DFT results

| Formula | Symmetry | Case | Theory | Remark | Result |
|---|---|---|---|---|---|
| Zn2SiO4-II | - | copper-on-silicon substitution (CuSi), 1/4 substitution | r²SCAN | - | lattice parameter along the a axis 7.037 Å; c lattice constant 6.536 Å; ⟨d⟩ from the doped site to its 4 NNs 1.826 Å; relative change in volume per atom 1.716 % |
| ordered Mg0.125Cd0.875Se0.5Te0.5 | P3m1 | long dopant–dopant distance | PET-OMAD-S (machine-learned potential) | doubtful: the cells may differ in a second way, such as a distortion that only some of them made, so their differences needn't come from the stated change | pair binding energy (negative = bound) -0.248 eV |
| MgFe2 | P6_3/mmc | - | r²SCAN | - | cell volume per atom 14.5 Å3/atom |
| ZrCo3Si2 | P6/mmm | tin-on-silicon substitution (SnSi), 1/12 substitution | HSE | - | ΔE_sub 2.75 eV |